Calculated properties

CrPdRbF6 (Pmmm, no. 47) by r²SCAN+U -> density 4.29 g/cm³
CaMgSiO4 (P-1) by DD-r²SCANH -> theoretical band gap 8.4 eV
CrMnNaF6 (R3, no. 146) by GGA-PBE -> density 3.27 g/cm³, cohesive energy 4.37 eV/atom; vs expt.: CrMnNaF6 (P321): density = 3.52 g/cm³ (single crystal)
ReNbY2N6 (R3, no. 146) by r²SCAN -> formation energy -1.1 eV per atom
BaCdO2 (P63/mmc) by r²SCAN -> magnetic moment 0.0 μB per atom
MnPtBe2 (Fm-3m) by r²SCAN -> density 10.08 g/cm³, cohesive energy 4.70 eV/atom, states at Fermi level 0.27 per eV per atom
Na3Mn2NiP3 (P4/nmm) by r²SCAN -> density 3.42 g/cm³, energy above competing phases 12 meV/atom, cohesive energy 3.37 eV/atom, states at Fermi level 0.21 per eV per atom
Heusler SnMnCo2 by r²SCAN -> magnetic moment 1.3 μB per atom; vs expt.: saturation moment per atom = 1.25 μB (L2_1 Heusler, magnetic measurements)